{"compound": "Pb2SiSe4", "space_group": "P2_1/c, No. 14", "system": "[001] axis strained uniaxially by +2%", "method": "MACE-MPA-0 (machine-learned potential)", "E(ε) − E(0) [meV/atom]": 0.594, "σ (uniaxial, tension positive) [GPa]": 0.296}
{"compound": "Al2B2N3As", "space_group": "Pmm2", "method": "rVV10", "average volume per atom [Å^3/atom]": 14.4}